Simulation summary

MgZn3Cd2O6 [Cm, #8] by r2SCAN (remark: doubtful: it includes the strain energy of another functional's geometry) → formation energy -1.7 eV/atom
(001) cubic zirconium nitride surface, 11.5 Å film by PBE → γ_surf 1.4 J/m^2
InGa2AsSb2 [P3m1, #156], substitutional Se on the Sb site (Se_Sb) (next to 1 Ga and 3 In), 1 in 8 by BLYP (remark: doubtful: it includes the strain energy of another functional's geometry) → energy of substitution -0.9 eV
orthorhombic tridymite (silica) [C2221, #20], (110) slab, 4.4 Å film by PBEsol → ionization potential 8.4 eV [expt.: SiO2 (amorphous): ionisation energy 9.4 eV]
Mg3Si2GeP6 [P31m, #157] by PBEsol (remark: doubtful: the average over energy may be far from the value at the Fermi level itself, and can even change the other way) → average DOS within approximately ±0.4 eV of the Fermi level 0.261 states/eV per atom
hafnium germanate [Cmmm, #65] by RPBE → mh* (harmonic average over directions) 1.761 m0
B4Al4P6SbAs [Imm2, #44] by HSE06 → theoretical VBM–CBM gap 0.7 eV
Al4BAs5 [Imm2, #44] by PBEsol → mean atomic volume 21 Å^3/atom
Ta3WMo2 [Amm2, #38], neutral Ta-on-Mo antisite defect (Ta_Mo) (14-fold site), 36-atom cell by PBEsol → average DOS within approximately ±0.4 eV of the Fermi level 0.718 states/eV per atom
(110) Hf5C2N3 surface [I4/mmm, #139], 4.5 Å film by PBE → vacuum work function 2.6 eV
HgZnSe2 [P63mc, #186] by PET-MAD-S 1.6 (machine-learned potential) → formation energy -0.5 eV/atom
SiGe [P1, #1], substitutional Al on the Si site (Al_Si) (site 5 of 5), 1 in 15 by r2SCAN → theoretical widest band gap in the vicinity of the Fermi level 0.645 eV, theoretical ε(lowest unoccupied) − ε(highest occupied) 0.000 eV [expt.: Si0.5Ge0.5 (alloy, amorphous): optical gap 1.45 eV (film, hydrogenated a-Si,Ge:H, about 50 at.% Ge, glow discharge, Tauc plot)]